r2SCAN+U gives CrF7HfRb (Amm2) a net magnetization of 0.00 Bohr magnetons per atom.